With r2SCAN with HSE06 band edges, we obtain for lithium replacing zinc (Li(Zn)) in ZnAlAsSe (space group R3m) (remark: further charges may be stable) a number of unpaired spins in charge state 0 of 1 and a number of unpaired spins in charge state -1 of 0.00.

Calculations on nitrogen replacing oxygen (N(O)) in xenotime-type HoAsO4 with r2SCAN with HSE06 band edges yield a number of unpaired spins in charge state +3 of 0.00, a number of unpaired spins in charge state +2 of 1, a number of unpaired spins in charge state 0 of 1 and a number of unpaired spins in charge state -1 of 0.00.

With r2SCAN with HSE06 band edges, we obtain for an oxygen interstitial (O(i)) in GaNbO4 (space group C2/m) a number of unpaired spins in charge state +2 of 0.00, a number of unpaired spins in charge state +1 of 1, a number of unpaired spins in charge state 0 of 0.00 and a number of unpaired spins in charge state -2 of 0.00.

With r2SCAN with HSE06 band edges, we obtain for Nb on Ga's site in Sr2GaNbO6 (space group I4/m) (remark: further charges may be stable) a number of unpaired spins in charge state +2 of 0.00, a number of unpaired spins in charge state +1 of 1, a number of unpaired spins in charge state 0 of 2 and a number of unpaired spins in charge state -1 of 3.

Calculations on Ba vacancy in Ba2DySbO6 (space group Fm-3m) with r2SCAN with HSE06 band edges (remark: further charges may be stable) yield a number of unpaired spins in charge state -1 of 1 and a number of unpaired spins in charge state -2 of 0.00.

Calculations on a lanthanum-on-platinum antisite (La(Pt)) in double perovskite La2MgPtO6 with r2SCAN with HSE06 band edges (remark: further charges may be stable) yield a number of unpaired spins in charge state 0 of 1 and a number of unpaired spins in charge state -1 of 0.00.

Calculations on Se vacancy in Si2Se (space group Cmcm) with r2SCAN+rVV10 with HSE06 band edges yield a number of unpaired spins in charge state 0 of 0.00 and a number of unpaired spins in charge state -1 of 1.

With r2SCAN with HSE06 band edges, we obtain for an oxygen interstitial (O(i)) in Al11O15N (space group P1) a number of unpaired spins in charge state +1 of 1, a number of unpaired spins in charge state 0 of 0.00, a number of unpaired spins in charge state -1 of 1 and a number of unpaired spins in charge state -2 of 0.00.